ilmenite-type calcium stannate by RPA@r²SCAN => energy of formation -2.54 eV per atom
orthorhombic HfTiVSi₂Ge (Pmmn) by GGA-PBEsol => energy of formation -0.44 eV per atom
rhombohedral YHfN₂ (R3̄m) by optB88-vdW (remark: doubtful: it includes the strain energy of another functional's geometry) => energy of formation -2.13 eV per atom
monoclinic TaTiCoRu₅ (Pm) by SevenNet-0 (machine-learned potential) => energy of formation -0.23 eV per atom
trigonal PtCuAl (P3̄m1) by rev-vdW-DF2 (remark: doubtful: it includes the strain energy of another functional's geometry) => energy of formation -0.63 eV per atom
tetragonal RuRh₈ (I4/mmm) by HSE06 hybrid DFT (remark: doubtful: it includes the strain energy of another functional's geometry) => energy of formation 0.00 eV per atom
Cd4ZnSSe4 (R3m) by mBEEF (remark: doubtful: it includes the strain energy of another functional's geometry) => energy of formation -0.69 eV per atom
BaMgAu2Ga (I-4m2) by HSE06 hybrid DFT (remark: doubtful: it includes the strain energy of another functional's geometry) => energy of formation -0.59 eV per atom